First-principles data

## Ir7Pt intermetallic (Fm-3m, #225), (331) face
r²SCAN results
γ_surf: 2.73 J/m^2

## As4Se4 (P21/c, #14)
r2SCAN+D4 results
density ρ: 4.68 g/cc
signed distance to the hull of all other phases (positive above): 4 meV atom⁻¹
measured: density = 4.811 g/cm³ (monoclinic)